* fluorinated ZnO(101̄0) surface of wurtzite, 11.9 F per nm², surface Zn atom (bonded to 2 F and O, and to F of the adsorbate; 1.1 Å below the adsorbate-free surface's top heavy atom) beside reacted F2 (split into 2 × F (on Zn)), adsorbate coverage of 0.75 per nm²: PBEsol ΔSCF on r²SCAN+rVV10 geometries (remark: its lab check passed, but had no case like this; the surface is metastable, as it has a lower form; its calibration, in a metal, may not carry over; other products may be lower) BE(Zn 2p3/2) relative to E_vac of the surface prior to adsorption (single-line experimental calibration) 1028.66 eV
* reaction C2H6* → 2 CH3* on Al/Cu-terminated η2-CuAl(001) (axes b < c < a): optB88-vdW//rev-vdW-DF2 (remark: not checked against measurements) ΔE of reaction with adsorbates at infinite separation -0.60 eV